{"formula": "tungsten at the coincidence-lattice interface between Ru(0001) and the N-terminated (000-1) face of wurtzite-structure AlN", "case": "1 solute per 0.76 nm², 4:3 surface unit cell match, twist angle 30°, AlN strain 0.5% and 0.5%", "xc": "DFT (r2SCAN)", "remark": "not checked against measurements; an idealized interface, with no sites tried inside the AlN; includes a transfer of charge that parted faces wouldn't have", "ΔE_seg (free surface) for a solute moving from a bulk Ru substitutional site onto the AlN fracture surface, negative if bound [eV]": -1.33}
{"formula": "short-circuited SrRuO3/PbTiO3/SrRuO3 (001) capacitor with a tetragonal P4mm film and RuO2-terminated electrodes", "case": "17 cation planes thick, ending in PbO, cubic perovskite SrRuO3 strained to fit the film, abrupt single-domain model, with Sr in place of all the outermost cations at its top interface, polarized away from the top interface", "xc": "TASK on r2SCAN+rVV10 geometries", "remark": "not checked against measurements; sensitive to spin; a band edge is near the Fermi level in r2SCAN+rVV10, so carriers may spill into the film", "internal electric field along the film normal (positive along the polarization) [MV/cm]": -5.1}
{"formula": "[CrCl(OH)2(H2O)3] (solvent: water)", "case": "octahedrally coordinated, quartet spin state", "xc": "B3LYP-D4/C-PCM with no outer waters", "highest harmonic frequency [cm-1]": 3816}
{"formula": "insertion reaction TaCl5 + SiCl2 → Ta(SiCl3)Cl4 in the gas phase", "xc": "ωB97X-D3(BJ)", "change in entropy from reactants to products at 298 K and 1 bar [J/(mol K)]": -171.2, "vibrational zero-point term in ΔrH [kJ/mol]": 6.4}
{"formula": "SiH4 adsorbed on 4H-SiC(000-1), with one H on each top C atom", "case": "coverage 1.02 per nm², intact", "xc": "r2SCAN+rVV10", "remark": "not checked against measurements", "adsorption energy, negative when adsorption is favourable [eV]": -0.16}
{"formula": "amorphous TiO2 with 4.1 OH/nm²", "case": "reaction Ru(tmm)(CO)3 → Ru(tmm)(CO)2* + CO (Ru(tmm)(CO)3 = tricarbonyl(trimethylenemethane)ruthenium) at a full inhibitor layer of butanethiol (bound by BuSH + OH* → C4H9S* + H2O; 2.7 per nm²), less one molecule per cell,, surface cell area 1.46 nm²", "xc": "optB88-vdW//r2SCAN+rVV10", "remark": "not checked against measurements; from a constrained structure, not a true saddle; one patch of a glass that a learned potential made", "transition-state energy referenced to the reactants at infinite separation [eV]": 0.93, "energy barrier with respect to the adsorbed state [eV]": 1.72, "change in transition-state energy due to the inhibitor (inhibited − uninhibited, most favorable site on each) [eV]": 0.21}
{"formula": "gaseous GeH3(OtBu)", "case": "name: (tert-butoxy)germane", "xc": "binary-encounter-Bethe (BEB) theory on Hartree-Fock orbitals with an ωB97M-V threshold", "remark": "not checked against measurements", "ionization rate constant Kiz for Maxwellian electrons at Te = 2 eV [m³/s]": 2.4e-16, "ionization rate constant Kiz for Maxwellian electrons at Te = 3 eV [m³/s]": 2.3e-15, "ionization rate constant Kiz for Maxwellian electrons at Te = 5 eV [m³/s]": 1.7e-14, "ionization rate constant Kiz for Maxwellian electrons at Te = 10 eV [m³/s]": 1e-13}
{"formula": "ScPt2Sn", "sg": "Fm-3m", "case": "r2SCAN structure", "xc": "LAK", "remark": "the lattice has imaginary phonons at 295 K in one or more functionals", "specific Sharvin conductance, (001) plane [×10¹⁵ S/m²]": 0.705, "specific Sharvin conductance, (110) plane [×10¹⁵ S/m²]": 0.743, "specific Sharvin conductance, (111) plane [×10¹⁵ S/m²]": 0.766}
{"formula": "CuAl2", "sg": "I4/mcm", "case": "P trapped at a vacancy of Cu, P next to 2 Cu and 8 Al", "xc": "DFT (r2SCAN)", "QTAIM atomic charge q(P) [e]": -2.10, "phosphorus atomic volume V from Bader partitioning [Å³]": 23.5}
{"formula": "3-atom bismuth nucleus on the clean distorted cubic TaN(100) surface", "case": "energetically preferred 3D or upright adsorption geometry", "xc": "DFT (PBEsol)", "remark": "a soft, vacancy-free slab, unlike the real crystal", "shortest Bi-Bi bond length in the cluster [Å]": 2.91, "shortest adsorbate–N(surface) distance [Å]": 3.03, "cluster net charge from Bader analysis [e]": -0.46, "net Hirshfeld spin moment of the cluster [Bohr magnetons]": 0.3, "adhesion energy of the cluster to the support, without cluster relaxation energy (positive = attractive) [eV]": 2.89}
{"formula": "Si(100)-(2×1) with the dangling bond of each dimer atom saturated by H", "case": "band of the bend of SiH bonded to three Si (4 modes per cell) at the reacting site before the step Si-H* + MoO2Cl2 → Si-MoO2Cl* + HCl, 1.2 nm² surface cell", "xc": "DFT (PBEsol)", "harmonic vibrational frequency (intensity-weighted average) [cm-1]": 583}
{"formula": "gas-phase reaction WF6 + Si(OH)(NH2)3 → W(OSi(NH2)3)F5 + HF", "case": "second reactant: a molecular model of a silanol on nitride; surface modeled: silicon nitride", "xc": "ωB97X-D3(BJ)", "r(W–F) of the reacting bond in the first reactant [Å]": 1.84, "Mayer bond index for the W-F bond that reacts in the first reactant": 1.09, "Hirshfeld stockholder charge of the first reactant's tungsten atom [e]": 0.99, "r(H-O) for the reacting bond of reactant 2 [Å]": 0.96, "Mayer bond order of the second reactant's reacting hydrogen–oxygen bond": 0.94}